Calculated properties

the C2F5⁻ + CF3⁺ ion-pair channel of gas-phase C3F8 under electron impact (parent molecule: octafluoropropane) was studied in PBE0-D3(BJ)//ωB97X-D3(BJ) (remark: not checked against measurements), where its thermochemical reaction threshold ΔE(0 K) equals 11.14 eV.
the gas-phase electron-impact dissociative ionization e + FeOBr → FeO⁺ + Br + 2e was studied in PBE0-D3(BJ)//ωB97X-D3(BJ) (remark: not checked against measurements), where its thermochemical reaction threshold ΔE(0 K) equals 12.06 eV.
the gas-phase dissociative electron attachment e⁻ + PH2Et → PH2 + C2H5⁻ was studied in r²SCAN-D4//ωB97X-D3(BJ) (remark: not checked against measurements), where its thermochemical reaction threshold ΔE(0 K) equals 3.08 eV.
Within CCSD(T)//ωB97X-D3(BJ), the gas-phase electron-impact dissociative ionization MoSF + e⁻ → F⁺ + MoS + 2e⁻ (remark: not checked against measurements; some of this molecule's thresholds have a large triples correction) is found to have a thermochemical reaction threshold ΔE(0 K) of 23.03 eV.